Relaxed structures from a DFT study of Sn on In's site next to a vacancy of P in InP (F-43m)

They can include metastable forms, forms that only their symmetry keeps from distorting, and reference structures, such as a clean host or a free molecule. Many lattices were held, and may come from another functional. Learned potentials proposed many of the starting structures, and made any amorphous part.

A supercell with the defect (107 In, 107 P and 1 Sn atoms, charge +1, net moment 1 μB), relaxed in HSE06:
215
Lattice="0 0 17.7201 0 17.7203 0 -17.7203 0 0" pbc="T T T"
In -11.814 0.01 -0.001
In -5.91 0.007 0
In -14.771 2.961 0.003
In -8.857 2.96 0.001
In -2.95 2.959 0.007
In -17.716 5.934 0.03
In -11.815 5.905 0.004
In -5.897 5.917 0.002
In -14.762 8.836 0.047
In -8.864 8.861 0.002
In -11.807 11.814 0
In -2.969 14.799 0.009
In -2.983 8.966 0.093
P -4.438 13.285 1.446
P -16.244 1.479 1.477
P -10.336 1.483 1.479
P -4.43 1.481 1.476
P -13.3 4.44 1.482
P -7.375 4.44 1.48
P -1.473 4.437 1.482
P -10.335 7.38 1.477
P -4.417 7.401 1.508
P -13.278 10.333 1.48
P -7.388 10.339 1.475
P -16.228 13.294 1.514
P -10.337 13.291 1.476
P -13.288 16.248 1.484
P -7.383 16.243 1.472
P -1.478 16.255 1.473
P -16.283 7.424 1.55
Sn -0.202 9.063 2.751
In -2.985 11.723 2.849
In -14.776 -0.001 2.955
In -8.86 0.002 2.954
In -2.958 0.007 2.956
In -11.822 2.954 2.955
In -5.901 2.96 2.954
In -0.002 2.952 2.955
In -14.77 5.91 2.978
In -8.865 5.901 2.956
In -2.928 5.918 2.973
In -11.804 8.854 2.959
In -5.936 8.851 2.962
In -14.762 11.766 2.977
In -8.864 11.812 2.953
In -11.816 14.76 2.956
In -5.91 14.768 2.955
In -0.031 14.774 2.959
P -1.49 13.202 4.35
P -13.294 1.469 4.43
P -7.375 1.476 4.428
P -1.477 1.476 4.43
P -16.24 4.418 4.434
P -10.338 4.421 4.432
P -4.42 4.44 4.431
P -13.277 7.377 4.436
P -7.396 7.374 4.439
P -1.406 7.427 4.386
P -16.283 10.263 4.39
P -10.335 10.337 4.433
P -4.417 10.305 4.413
P -13.301 13.279 4.428
P -7.38 13.284 4.425
P -16.253 16.232 4.425
P -10.337 16.238 4.427
P -4.423 16.234 4.423
In -14.765 2.945 5.913
In -8.856 2.949 5.909
In -2.95 2.956 5.907
In -17.696 5.914 5.899
In -11.807 5.897 5.916
In -5.906 5.904 5.91
In -14.77 8.836 5.903
In -2.928 8.84 5.896
In -8.865 8.857 5.912
In -17.716 11.783 5.88
In -11.815 11.81 5.908
In -5.897 11.812 5.896
In -2.951 14.72 5.864
In -14.772 14.762 5.905
In -8.858 14.764 5.904
In -11.813 17.716 5.906
In -5.902 17.717 5.905
In -0.004 17.716 5.904
P -16.25 1.47 7.384
P -10.337 1.473 7.382
P -4.426 1.476 7.379
P -13.291 4.424 7.389
P -7.381 4.427 7.386
P -1.471 4.443 7.37
P -16.24 7.38 7.395
P -10.338 7.381 7.392
P -4.42 7.383 7.373
P -13.3 10.332 7.373
P -7.375 10.334 7.374
P -1.473 10.331 7.377
P -16.255 13.273 7.362
P -10.337 13.288 7.379
P -4.423 13.281 7.374
P -13.295 16.239 7.379
P -7.381 16.242 7.377
P -1.485 16.216 7.353
In -0.003 14.761 8.845
In -2.949 17.712 8.846
In -8.858 -0.001 8.857
In -11.811 2.95 8.863
In -5.902 2.952 8.862
In -0.001 2.959 8.854
In -14.765 5.901 8.868
In -8.856 5.905 8.864
In -2.95 5.906 8.857
In -11.822 8.858 8.859
In -5.901 8.859 8.853
In -0.002 8.858 8.862
In -14.771 11.81 8.852
In -8.857 11.812 8.854
In -2.95 11.807 8.855
In -11.815 14.766 8.856
In -5.903 14.767 8.851
In -14.769 17.717 8.859
P -13.295 1.476 10.337
P -7.383 1.478 10.335
P -1.482 1.483 10.33
P -16.249 4.429 10.343
P -10.337 4.431 10.34
P -4.426 4.434 10.337
P -13.294 7.383 10.345
P -7.375 7.386 10.337
P -1.477 7.383 10.337
P -16.244 10.336 10.334
P -10.336 10.335 10.33
P -4.43 10.338 10.333
P -13.297 13.288 10.329
P -7.382 13.292 10.328
P -1.478 13.289 10.33
P -16.252 16.238 10.33
P -10.34 16.244 10.332
P -4.429 16.245 10.328
In -11.813 0.003 11.81
In -5.904 0.004 11.809
In 0 0.009 11.804
In -14.769 2.954 11.817
In -8.858 2.956 11.815
In -2.949 2.967 11.821
In -11.813 5.907 11.818
In -5.901 5.908 11.816
In -0.004 5.909 11.818
In -14.776 8.858 11.814
In -8.859 8.86 11.811
In -2.958 8.858 11.806
In -11.814 11.815 11.803
In -5.91 11.813 11.806
In 0.001 11.816 11.803
In -14.767 14.769 11.807
In -8.86 14.769 11.807
In -2.955 14.768 11.802
P -16.252 1.483 13.295
P -10.34 1.481 13.29
P -4.429 1.485 13.288
P -13.295 4.435 13.295
P -7.381 4.436 13.292
P -1.485 4.46 13.318
P -16.253 7.388 13.302
P -10.337 7.386 13.295
P -4.423 7.39 13.3
P -13.288 10.33 13.286
P -7.383 10.342 13.29
P -1.478 10.341 13.279
P -16.246 13.288 13.289
P -10.343 13.294 13.281
P -4.437 13.299 13.282
P -13.296 16.247 13.287
P -7.386 16.25 13.283
P -1.487 16.255 13.279
In -14.746 11.822 14.75
In -2.97 11.804 14.735
In -17.712 14.797 14.737
In -14.767 0.007 14.764
In -8.86 0.007 14.764
In -2.955 0.011 14.766
In -11.815 2.957 14.768
In -5.903 2.963 14.767
In -0.003 2.968 14.773
In -14.772 5.908 14.772
In -8.858 5.909 14.77
In -2.95 5.95 14.814
In -11.816 8.858 14.774
In -5.91 8.858 14.766
In -0.031 8.855 14.76
In -8.87 11.815 14.757
In -11.813 14.774 14.76
In -5.916 14.774 14.76
P -13.297 1.484 16.245
P -7.382 1.485 16.242
P -1.478 1.484 16.245
P -10.337 4.434 16.246
P -16.228 10.299 16.239
P -10.337 10.337 16.242
P -4.437 10.367 16.248
P -13.287 13.289 16.244
P -7.405 13.304 16.229
P -1.516 13.315 16.218
P -16.245 16.244 16.246
P -10.343 16.252 16.24
P -4.437 16.252 16.234
P -4.423 4.44 16.253
P -16.255 4.451 16.26
P -13.301 7.385 16.254
P -7.379 7.389 16.25
P -1.49 7.464 16.332
In -17.532 12.016 17.518
In 0.001 0.011 17.718
In -5.944 11.829 17.703
In -14.746 14.783 17.712
In -8.87 14.776 17.718
